DFT results

Formula, Space group, Functional, Interband ε2 (0.5 eV), Interband ε2 (0.75 eV), Interband ε2 (1 eV), Interband ε2 (1.25 eV), Interband ε2 (1.5 eV), Interband ε2 (2 eV)
Pd5Se, C2/m, r2SCAN meta-GGA, 64, 54, 49, 38, 29, 20